Formula	System	Method	Remark	Energy of mixing from Al2SeS and Ga2SeS as such sheets [meV/atom]
AlGa3Se2S2	ultrathin sheet	CHGNet 0.3.0 (machine-learned potential)	-	8.587
AlGa5Se3S3	sheet	GGA-PBE	doubtful: the cell and its end members may not have kept one structure	3.124
Al4Ga2Se3S3	sheet	r²SCAN	doubtful: the cell and its end members may not have kept one structure	-14.77
Al3GaSe2S2	sheet	GGA-PBEsol	doubtful: it includes the strain energy of another functional's geometry	5.733